According to optB88-vdW, Fe2PdPtNi4B4 [Amm2] (remark: doubtful: it includes the strain energy of another functional's geometry) has an enthalpy of formation of -0.11 eV per atom.
According to PET-OMat-S (machine-learned potential), InCl [Cmcm] (remark: doubtful: it includes the strain energy of another functional's geometry) has an enthalpy of formation of -0.97 eV per atom. Measurements on InCl (P213) find a formation enthalpy of -186.2 kJ/mol (298.15 K).
At the DFT (PBEsol) level, LiNiBr4 (lithium nickel bromide) [I-4] (remark: not the ground state) shows an enthalpy of formation of -0.72 eV per atom.
At the r2SCAN+D3(BJ)-ATM level, LiCa2AlO4 (lithium calcium aluminum oxide) [I-42m] (remark: doubtful: it includes the strain energy of another functional's geometry) shows an enthalpy of formation of -2.93 eV per atom.
According to DFT (PBEsol), Zn3GeN [Pm-3m] has an enthalpy of formation of 0.36 eV per atom.
At the DFT (PBEsol) level, Na6In2As3P [Cm] shows an enthalpy of formation of -0.38 eV per atom.
At the r2SCAN+D3(BJ)-ATM level, Mg2GeSiSb4 [I-4] shows an enthalpy of formation of -0.11 eV per atom.
According to r2SCAN+SOC, intermetallic Ba2Rh2Zn [R-3m] has an enthalpy of formation of -0.33 eV per atom.
According to DFT-LDA, MoSi2-type Au2Al [I4/mmm] has an enthalpy of formation of -0.38 eV per atom. Measurements on Au2Al (γ) find a formation enthalpy of -104.7 kJ/mol.
According to WC, intermetallic Ni2TaAl3 [Cmmm] (remark: doubtful: it includes the strain energy of another functional's geometry) has an enthalpy of formation of -0.37 eV per atom.
According to PET-OMat-S (machine-learned potential), Ag2PbSe2Te [Cmc21] has an enthalpy of formation of -0.12 eV per atom.
At the DFT (PBEsol) level, Cu2AgZn [P4mm] shows an enthalpy of formation of -0.01 eV per atom.
At the rev-vdW-DF2 level, intermetallic PdNi2ZnCd2 [I4mm] (remark: doubtful: it includes the strain energy of another functional's geometry) shows an enthalpy of formation of -0.15 eV per atom.
At the WC level, In2Al5As6Sb [R3m] (remark: doubtful: it includes the strain energy of another functional's geometry) shows an enthalpy of formation of -0.31 eV per atom.
At the PET-OMat-S (machine-learned potential) level, Ti8Si5C [I-4] shows an enthalpy of formation of -0.60 eV per atom.
At the vdW-DF-C09 level, ScGaAu2O6 (scandium gallium gold oxide) [P2/m] (remark: doubtful: it includes the strain energy of another functional's geometry) shows an enthalpy of formation of -1.49 eV per atom.
At the r2SCAN meta-GGA level, CdHgC4N4S4 [I-4] shows an enthalpy of formation of 0.11 eV per atom.
At the r2SCAN meta-GGA level, Ge2N2O [Cc] (remark: doubtful: two programs disagree under PBEsol) shows an enthalpy of formation of -0.62 eV per atom.
According to mBEEF, Li3YSb2 (lithium yttrium antimonide) [P-3m1] has an enthalpy of formation of -0.92 eV per atom.
At the MACE-MPA-0 (machine-learned potential) level, CsNa2As (cesium sodium arsenide) [R3m] shows an enthalpy of formation of -0.35 eV per atom.
According to DFT (PBEsol), intermetallic HfNbSn [I4mm] has an enthalpy of formation of -0.28 eV per atom.
According to r2SCAN+rVV10, CaNi2Si [Pmmn] has an enthalpy of formation of -0.53 eV per atom.
At the r2SCAN+SOC level, In7Sn2 [P-31m] shows an enthalpy of formation of 0.04 eV per atom.
According to MACE-MPA-0 (machine-learned potential), intermetallic Mo2PtNi [Pmmm] has an enthalpy of formation of -0.15 eV per atom.